{"formula": "LiBC₄N₄", "sg": "P4̄3m, No. 215", "xc": "a calculation of effective masses (r²SCAN on HSE06's structure, without spin-orbit coupling)", "splitting between the spin-up and spin-down conduction band minima [eV]": 0.00, "energy of the next band above the CBM at the same k-point, relative to the CBM [eV]": 0.00, "minimum splitting between the top two valence bands near the VBM [eV]": 0.00, "mh* along the lightest direction [m₀]": 7.02, "effective hole mass mh* along the direction of largest mass [m₀]": 7.02, "absolute VBM offset between spin channels [eV]": 0.00}
{"formula": "Zn₄SeS₃", "sg": "R3m, No. 160", "xc": "a calculation of effective masses (r²SCAN on HSE06's structure, without spin-orbit coupling)", "splitting between the spin-up and spin-down conduction band minima [eV]": 0.00, "energy of the next band above the CBM at the same k-point, relative to the CBM [eV]": 1.14, "minimum splitting between the top two valence bands near the VBM [eV]": 0.00, "mh* along the lightest direction [m₀]": 0.62, "effective hole mass mh* along the direction of largest mass [m₀]": 32.11, "absolute VBM offset between spin channels [eV]": 0.00}
{"formula": "BiNbO₄", "sg": "Pnna, No. 52", "xc": "a calculation of effective masses (r²SCAN on HSE06's structure, without spin-orbit coupling)", "splitting between the spin-up and spin-down conduction band minima [eV]": 0.00, "energy of the next band above the CBM at the same k-point, relative to the CBM [eV]": 0.30, "minimum splitting between the top two valence bands near the VBM [eV]": 0.00, "mh* along the lightest direction [m₀]": 2.57, "effective hole mass mh* along the direction of largest mass [m₀]": 5.92, "absolute VBM offset between spin channels [eV]": 0.00}
{"formula": "gamma′-GaSe", "sg": "R-3m", "xc": "a calculation of effective masses (r²SCAN on HSE06+D3's structure, without spin-orbit coupling)", "splitting between the spin-up and spin-down conduction band minima [eV]": 0.00, "energy of the next band above the CBM at the same k-point, relative to the CBM [eV]": 1.36, "minimum splitting between the top two valence bands near the VBM [eV]": 1.38, "mh* along the lightest direction [m₀]": 0.13, "effective hole mass mh* along the direction of largest mass [m₀]": 1.29, "absolute VBM offset between spin channels [eV]": 0.00, "experimental value": "GaSe (phase not stated): hole mass = 0.5 m_e (density-of-states, approximate value, p-type, Hall constant)"}